First-principles data

Within r2SCAN with HSE06 band edges, a Ca interstitial (Caᵢ) in triclinic CaSi₂O₅ (remark: further charges may be stable) is found to have a photoluminescence linewidth at 300 K for recombination of a valence-band hole with the defect in charge state +1 of 0.94 eV.

Within r2SCAN+rVV10, Ba₄RhCu [P2/m] is found to have a mean atomic volume of 43 Å3/atom.